| formula | space group | system | theory | result |
|---|---|---|---|---|
| orthorhombic CdSb | Pbca | under biaxial strain of +1% in the (001) plane | PET-OMAD-S (machine-learned potential) | strain-induced change in total energy 1.399 meV per atom; average in-plane stress (σ_xx + σ_yy)/2 (tensile > 0) 0.771 GPa |
| trigonal GaAl2 | P-3m1 | under biaxial strain of -2.4% in the (0001) plane | PET-OMat-S (machine-learned potential) | strain-induced change in total energy 4.368 meV per atom; average in-plane stress (σ_xx + σ_yy)/2 (tensile > 0) -1.886 GPa |
| trigonal ordered HgS0.5Te0.5 | P3m1 | uniaxially strained by +2% along [0001] | DFT-PBE | strain-induced change in total energy 2.144 meV per atom; uniaxial stress σ (positive in tension) 1.077 GPa |
| tetragonal GaPSe4 | I-4 | under biaxial strain of -1.2% in the (001) plane | RPBE | strain-induced change in total energy 0.560 meV per atom; average in-plane stress (σ_xx + σ_yy)/2 (tensile > 0) -0.192 GPa |
| FeSi-type RuSi | P213 | -1.5% uniaxial strain along [111] | DFT-PBEsol | strain-induced change in total energy 3.490 meV per atom; uniaxial stress σ (positive in tension) -5.500 GPa |
| rhombohedral ordered In0.5Ga0.5P0.75As0.25 | R3m | ε = +3% along [0001], all other strain components zero | MACE-MPA-0 (machine-learned potential) | strain-induced change in total energy 8.115 meV per atom; uniaxial stress σ (positive in tension) 3.474 GPa |
| rhombohedral ordered Mg0.5Zn0.5GeO3 | R3 | uniaxially strained by +2.4% along [11-20] | DFT-PBEsol | strain-induced change in total energy 4.576 meV per atom; uniaxial stress σ (positive in tension) 6.468 GPa |
| rhombohedral ordered In0.6Ga0.4P | R3m | uniaxially strained by +0.75% along [11-20] | GFN1-xTB (tight binding) | strain-induced change in total energy 0.324 meV per atom; uniaxial stress σ (positive in tension) 0.606 GPa |
| cubic ordered Si0.625Ge0.375 | P-43m | uniaxially strained by -0.75% along [110] | DFT-r2SCAN | strain-induced change in total energy 0.613 meV per atom; uniaxial stress σ (positive in tension) -1.222 GPa |
| trigonal Cd4Hg2SeS5 | P3m1 | under biaxial strain of +4.5% in the (11-20) plane | DFT-r2SCAN | strain-induced change in total energy 28.20 meV per atom; average in-plane stress (σ_xx + σ_yy)/2 (tensile > 0) 3.847 GPa |
| orthorhombic Sr2PtO2S2 | Imm2 | uniaxially strained by +0.5% along [001] | MACE-MPA-0 (machine-learned potential) | strain-induced change in total energy 0.141 meV per atom; uniaxial stress σ (positive in tension) 0.474 GPa |
| MnFeCo4Ni2 | P3m1 | -1% biaxial strain in the (0001) plane | MEAM (force field) | strain-induced change in total energy 2.536 meV per atom; average in-plane stress (σ_xx + σ_yy)/2 (tensile > 0) -3.695 GPa |
| MgZnO2 | P3m1 | -2.25% uniaxial strain along [11-20] | PET-OMAD-S (machine-learned potential) | strain-induced change in total energy 2.295 meV per atom; uniaxial stress σ (positive in tension) -2.804 GPa |
| SnS2 | - | 2D sheet, both in-plane lattice constants changed by +0.75% | DFT (LDA) | strain-induced change in total energy 1.143 meV per atom; average in-plane stress (tensile positive) 0.703 N/m |
| antiperovskite Na3OCl | - | under biaxial strain of -1% in the (001) plane | DFT-PBE | strain-induced change in total energy 0.929 meV per atom; average in-plane stress (σ_xx + σ_yy)/2 (tensile > 0) -0.803 GPa |
| orthorhombic PtPdSi2 | Pmc21 | under biaxial strain of -1% in the (001) plane | SevenNet-0 (machine-learned potential) | strain-induced change in total energy 1.582 meV per atom; average in-plane stress (σ_xx + σ_yy)/2 (tensile > 0) -1.651 GPa |
| cubic MgAg2In | Fm-3m | uniaxially strained by -1.5% along [111] | PBE+D3 | strain-induced change in total energy 1.599 meV per atom; uniaxial stress σ (positive in tension) -1.777 GPa |
| monoclinic Si4GeC3 | Cm | ε = +1.5% along [010], all other strain components zero | MACE-MPA-0 (machine-learned potential) | strain-induced change in total energy 2.240 meV per atom; uniaxial stress σ (positive in tension) 3.653 GPa |
| C54 TiGe2 | - | under +4.5% shear between [001] and [010] | PET-OMAD-S (machine-learned potential) | strain-induced change in total energy 6.364 meV per atom; τ 2.966 GPa |
| cotunnite-type BaI2 | - | uniaxially strained by +1.5% along [100] | PET-OMat-S (machine-learned potential) | strain-induced change in total energy 0.552 meV per atom; uniaxial stress σ (positive in tension) 0.267 GPa |
| trigonal Se | P3221 | under biaxial strain of -0.8% in the (0001) plane | PBE+D3(BJ) | strain-induced change in total energy 0.380 meV per atom; average in-plane stress (σ_xx + σ_yy)/2 (tensile > 0) -0.255 GPa |
| trigonal ordered In0.5Al0.5N | P3m1 | uniaxially strained by -3% along [0001] | WC | strain-induced change in total energy 10.22 meV per atom; uniaxial stress σ (positive in tension) -8.074 GPa |
| monoclinic SnGe2N4 | P21/m | (100) plane strained biaxially by -1.5%, remaining dimensions unchanged | DFT-r2SCAN | strain-induced change in total energy 8.409 meV per atom; average in-plane stress (σ_xx + σ_yy)/2 (tensile > 0) -6.245 GPa |
| rutile ZnF2 | P42/mnm | +2.4% biaxial strain in the (001) plane | DFT-PBE | strain-induced change in total energy 4.179 meV per atom; average in-plane stress (σ_xx + σ_yy)/2 (tensile > 0) 2.597 GPa |